First-principles data

With r²SCAN+rVV10 + harmonic transition-state theory on rescaled r²SCAN geometries and vibrations, we obtain for F<sub>i</sub> diffusion in hexagonal TaSi<sub>2</sub> (P6<sub>2</sub>22) (slowest diffusion direction, almost isotropic) (remark: not checked against measurements; most of the impurity would be trapped at vacancies, so a measured diffusivity would be lower) a base-10 logarithm of the diffusivity D (m²/s) at 100 °C of -14.6, a base-10 logarithm of the diffusivity D (m²/s) at 400 °C of -11.0, a base-10 logarithm of the diffusivity D (m²/s) at 800 °C of -9.4, an effective activation energy of diffusivity, −k<sub>B</sub> d(ln D)/d(1/T), at 400 °C of 0.59 eV and a log10 of the diffusion pre-exponential factor D<sub>0</sub> (m²/s) at 400 °C of -6.5.
With r²SCAN + harmonic transition-state theory, we obtain for O<sub>i</sub> diffusion in tetragonal TiAlN<sub>2</sub> (I4<sub>1</sub>/amd) (in its stable configuration O displaces N and occupies its site, in the direction of fastest diffusion, which lies in the (001) plane) (remark: not checked against measurements; most of the impurity would be trapped at vacancies, so a measured diffusivity would be lower) a base-10 logarithm of the diffusivity D (m²/s) at 100 °C of -38.8, a base-10 logarithm of the diffusivity D (m²/s) at 400 °C of -24.6, a base-10 logarithm of the diffusivity D (m²/s) at 800 °C of -18.1, an effective activation energy of diffusivity, −k<sub>B</sub> d(ln D)/d(1/T), at 400 °C of 2.35 eV and a log10 of the diffusion pre-exponential factor D<sub>0</sub> (m²/s) at 400 °C of -7.1.
With r²SCAN+rVV10 + harmonic transition-state theory on rescaled r²SCAN geometries and vibrations, we obtain for S migration by the interstitial mechanism in Al3Sc (Pm-3m) (remark: not checked against measurements; most of the impurity would be trapped at vacancies, so a measured diffusivity would be lower) a base-10 logarithm of the diffusivity D (m²/s) at 100 °C of -19.3, a base-10 logarithm of the diffusivity D (m²/s) at 400 °C of -13.9, a base-10 logarithm of the diffusivity D (m²/s) at 800 °C of -11.4, an effective activation energy of diffusivity, −k<sub>B</sub> d(ln D)/d(1/T), at 400 °C of 0.90 eV and a log10 of the diffusion pre-exponential factor D<sub>0</sub> (m²/s) at 400 °C of -7.1.
With RPBE + harmonic transition-state theory on rescaled r²SCAN geometries and vibrations, we obtain for F migration by the interstitial mechanism in WN (Pm-3m) (at rest F takes a site of N and pushes that atom out) (remark: not checked against measurements; the lowest interstitial has a host atom off its site, which may take a high barrier to reach; in the undisturbed crystal it would dissolve less, bind to vacancies much more strongly and perhaps move faster; a lower path may have been missed; most of the impurity would be trapped at vacancies, so a measured diffusivity would be lower; reaching this path from the most stable site may cost more) a base-10 logarithm of the diffusivity D (m²/s) at 100 °C of -64.5, a base-10 logarithm of the diffusivity D (m²/s) at 400 °C of -38.9, a base-10 logarithm of the diffusivity D (m²/s) at 800 °C of -27.1, an effective activation energy of diffusivity, −k<sub>B</sub> d(ln D)/d(1/T), at 400 °C of 4.24 eV and a log10 of the diffusion pre-exponential factor D<sub>0</sub> (m²/s) at 400 °C of -7.2.
With r²SCAN+rVV10 + harmonic transition-state theory on rescaled r²SCAN geometries and vibrations, we obtain for C migration by the interstitial mechanism in Ni3Si (Pm-3m) (remark: not checked against measurements) a base-10 logarithm of the diffusivity D (m²/s) at 100 °C of -33.9, a base-10 logarithm of the diffusivity D (m²/s) at 400 °C of -21.0, a base-10 logarithm of the diffusivity D (m²/s) at 800 °C of -14.9, an effective activation energy of diffusivity, −k<sub>B</sub> d(ln D)/d(1/T), at 400 °C of 2.16 eV and a log10 of the diffusion pre-exponential factor D<sub>0</sub> (m²/s) at 400 °C of -4.9.
Calculations on H<sub>i</sub> diffusion in orthorhombic Mo<sub>2</sub>C (Pbcn) (tunneling neglected, along the fastest direction [001]) with r²SCAN + harmonic transition-state theory (remark: not checked against measurements) yield a base-10 logarithm of the diffusivity D (m²/s) at 100 °C of -14.5, a base-10 logarithm of the diffusivity D (m²/s) at 400 °C of -10.8, a base-10 logarithm of the diffusivity D (m²/s) at 800 °C of -9.1, an effective activation energy of diffusivity, −k<sub>B</sub> d(ln D)/d(1/T), at 400 °C of 0.60 eV and a log10 of the diffusion pre-exponential factor D<sub>0</sub> (m²/s) at 400 °C of -6.3.
Calculations on Cl<sub>i</sub> diffusion in cubic Pt (Fm-3m) with r²SCAN + harmonic transition-state theory (remark: not checked against measurements; run without spin, though r2SCAN would give the crystal moments; the small cell strains the interstitial, raising its energy; the small cell strains the saddle, raising its energy; most of the impurity would be trapped at vacancies, so a measured diffusivity would be lower) yield a base-10 logarithm of the diffusivity D (m²/s) at 100 °C of -19.8, a base-10 logarithm of the diffusivity D (m²/s) at 400 °C of -13.8, a base-10 logarithm of the diffusivity D (m²/s) at 800 °C of -11.0, an effective activation energy of diffusivity, −k<sub>B</sub> d(ln D)/d(1/T), at 400 °C of 1.00 eV and a log10 of the diffusion pre-exponential factor D<sub>0</sub> (m²/s) at 400 °C of -6.3.
With r²SCAN + harmonic transition-state theory, we obtain for O<sub>i</sub> diffusion in hexagonal Zr (P6<sub>3</sub>/mmc) (approximately isotropic, value for the fastest direction) (remark: this method missed its lab check on diffusivities) a base-10 logarithm of the diffusivity D (m²/s) at 100 °C of -33.6, a base-10 logarithm of the diffusivity D (m²/s) at 400 °C of -21.3, a base-10 logarithm of the diffusivity D (m²/s) at 800 °C of -15.7, an effective activation energy of diffusivity, −k<sub>B</sub> d(ln D)/d(1/T), at 400 °C of 2.03 eV and a log10 of the diffusion pre-exponential factor D<sub>0</sub> (m²/s) at 400 °C of -6.1.